First-principles data

We ran rev-vdW-DF2 on Ru(CH3C(O)CC(CH3)O)(acac)(CO)2 adsorbed on Ru/Si-terminated CsCl-type RuSi(110) (acac: acetylacetonate) and found that its nearest-neighbour Ru_ads–Si_surf distance is 2.25 angstrom, its nearest-neighbour distance from adsorbate Ru to surface Ru is 2.83 angstrom, its nearest-neighbour O_ads–Si_surf distance is 1.76 angstrom, its nearest-neighbour C_ads–Si_surf distance is 1.90 angstrom, its nearest-neighbour C_ads–Ru_surf distance is 2.02 angstrom and its nearest-neighbour O_ads–Ru_surf distance is 2.13 angstrom.